At the CCSD(T)//PBE0-D3(BJ) level, the gas-phase reaction NbH3Cp2 → NbHCp2 + H2 (remark: not checked against measurements) shows a ΔH_rxn at 298 K of 99.0 kJ mol⁻¹. At the scalar-relativistic ωB97M-V level, an isolated Ca⁰–Ir⁰ atom pair (lowest electronic state found, relative to the separated-atom limit) (remark: not checked against measurements; lacks spin-orbit coupling, which matters here) shows an interaction energy at a separation of 1 Å of 139.0 eV, an interaction energy at a separation of 1.1 Å of 85.55 eV, an interaction energy at a separation of 1.2 Å of 52.39 eV, an interaction energy at a separation of 1.3 Å of 31.39 eV, an interaction energy at a separation of 1.4 Å of 18.11 eV and an interaction energy at a separation of 1.5 Å of 9.865 eV.